Calculated properties

ZnN₂H₄Se in P2₁, neutral nitrogen on the selenium site (NSe), 32-atom supercell by PBE+D3 → net spin magnetization integrated over the cell 1 μ_B, largest local magnetic moment (spin contribution) 0.288 μ_B